[transition-state theory on HSE06-D3(BJ)//r2SCAN+rVV10] α-cristobalite SiO2(101) with 4.9 single silanols per nm², reaction O-SbBr2* + H2O → O-SbBr(OH)* + HBr (co-reactant's ligand exchange; following O-H* + SbBr3 → O-SbBr2* + HBr; the grafted Sb is bonded to one O of the surface), 1.63 nm² cell (remark: r2SCAN+rVV10 missed its lab check on barriers; a barrierless path may exist; a lower path may exist; the products lie above the transition state): log₁₀ of the first-order rate constant for reaction from the adsorbed state, in s⁻¹, at 300 °C = 4.6, log₁₀ of the first-order rate constant for reaction from the adsorbed state, in s⁻¹, at 400 °C = 5.6